Computed values

compound  symmetry  functional  result
cubic Fr2RbCrF6  Fm-3m, #225  r2SCAN+U  energy separation to the next valence band of the same spin 0.00 eV; energy distance to the opposite-spin VBM 2.30 eV
LaNbRh2Sb2  Pmn21  r2SCAN  number of electrons in occupied 5d states per La atom 2.3; mean energy of the filled lanthanum 5d states measured from the valence band edge -2.22 eV; number of electrons in occupied 4f states per La atom 0.2; mean energy of the filled lanthanum 4f states measured from the valence band edge -1.94 eV; number of electrons in occupied 4d states per Nb atom 4.0; mean energy of the filled niobium 4d states measured from the valence band edge -2.56 eV